With HSE06 hybrid DFT, we obtain for alpha-Na2UO4 a theoretical band gap of 3.84 eV.
Calculations on Be1 Rb1 Se3 Ti1 (P2_1/m) with HSE06 hybrid DFT yield a theoretical band gap of 1.04 eV.